gas-phase reaction NbCl5 → NbCl4 + Cl; a collision-limit estimate on ωB97M-V//PBE0-D3(BJ) with Lindemann falloff (remark: not checked against measurements); log10 of an upper bound on the rate constant in s⁻¹ (300 °C, in 100 Pa of N2) -7.1
gas-phase reaction WOBr2 → WOBr + Br; a collision-limit estimate on r²SCAN-D4//PBE0-D3(BJ) with Lindemann falloff (remark: not checked against measurements; a ground state's spin is unsure); log10 of an upper bound on the rate constant in s⁻¹ (300 °C, in 100 Pa of N2) -22.4
gas-phase reaction Ru(CH2CHCH2)2(cod) → Ru(CH2CHCH2)(cod) + CH2CHCH2, cod: 1,5-cyclooctadiene; a collision-limit estimate on PBE0-D3(BJ) with Lindemann falloff (remark: not checked against measurements); log10 of an upper bound on the rate constant in s⁻¹ (300 °C, in 100 Pa of N2) 0.9
gas-phase reaction Al(N(CH3)2)2Br → Al(N(CH3)2)(CH3N)Br + CH3; a collision-limit estimate on ωB97M(2)//PBE0-D3(BJ) with Lindemann falloff (remark: not checked against measurements); log10 of an upper bound on the rate constant in s⁻¹ (300 °C, in 100 Pa of N2) -13.9